Calculated properties

According to DFT-PBEsol, rhombohedral BaPbTi2O6 (R3m) has a static dielectric constant ε_0 of 165.0.
According to PBEsol+D3(BJ)-ATM, CuAu-ordered AlGaN2 has a static dielectric constant ε_0 of 9.2.
At the DFT-PBEsol level, monoclinic K4AgAuAs2 (C2/m) (remark: doubtful) shows a static dielectric constant ε_0 of 12.7.
At the DFT-PBEsol level, monoclinic Ba2SeSO6 (Pm) shows a static dielectric constant ε_0 of 9.7.